## Mg2TaN3 (C2/c)
HSE06 hybrid DFT results
theoretical minimum direct energy gap: 3.475 eV
directionally averaged hole effective mass (harmonic mean): 0.589 m₀

## Cu2CdGeSTe3 (No. 8)
r²SCAN+D3(BJ) results
volume per atom: 26 Å³ per atom

## Ge6Sn3SiC6 (No. 6)
PET-OMat-S+D3(BJ) (machine-learned potential) results
formation energy per atom: 0.5 eV/atom

## Ta5Nb3N12 (No. 6)
GGA-PBEsol results
formation energy per atom: -1.2 eV/atom

## Al3PAsSb (C2221), (100) surface, 8.7 Å film
r²SCAN+D3(BJ) results
theoretical band gap: 0.0 eV

## Hf2Mn3Fe (No. 194)
GGA-PBEsol results
transverse wave speed cT in a polycrystalline solid: 2.361 km s⁻¹
elastic-constant Debye temperature TD: 331.5 K

## Cu3AgZn2Sn2S8 (No. 1)
PET-OMat-S (machine-learned potential) results
formation energy per atom: -0.4 eV/atom

## FePSe (No. 14)
r2SCAN meta-GGA results
volume per atom: 14 Å³ per atom

## Cu2CdSnTe4 (I-42m), Ag substituting for Cu, 1 in 8
r²SCAN+D3(BJ) results
remark: doubtful: it includes the strain energy of another functional's geometry
substitutional energy: 0.1 eV

## Ru2RhAl3(10-10) surface (No. 164), 7.3 Å film
GGA-PBEsol results
workfunction: 4.5 eV

## Pt4NiCu5(100) surface (No. 12), 13.0 Å film
HSE06 hybrid DFT results
remark: doubtful: it includes the strain energy of another functional's geometry
γ_surf: 1.7 J m⁻²

## SmCu2In (Fm-3m), (110) surface, 4.7 Å film
GGA-PBEsol results
remark: not the ground state
workfunction: 2.7 eV

## BaRh6Ge4 (No. 187), neutral Ge vacancy (9-fold site), 33-atom cell, from the pure elements
HSE06 hybrid DFT results
remark: doubtful: it includes the strain energy of another functional's geometry
formation enthalpy: 5.3 eV

## LuAu4 (No. 87)
r2SCAN meta-GGA results
volume per atom: 19 Å³ per atom

## LaScSe2(11-20) surface (No. 166), 4.0 Å film
DFT-LDA results
workfunction: 3.0 eV

## Fe3CoRh4As8 (Cm)
PET-OMat-S (machine-learned potential) results
transverse wave speed cT in a polycrystalline solid: 2.688 km s⁻¹
elastic-constant Debye temperature TD: 365.2 K